Calculated properties

3C-SiC (F-43m), Sn on Si's site, neutral, 1e20 defects/cm³ | r2SCAN + T-matrix and Boltzmann transport (remark: this method missed its lab check; may not be converged in the phonon mesh) | LTC at 300 K with the defect modelled solely by its mass difference ΔM: 210 W/(m·K) | LTC at 300 K with the defect modelled solely by changes in interatomic force constants: 395 W/(m·K)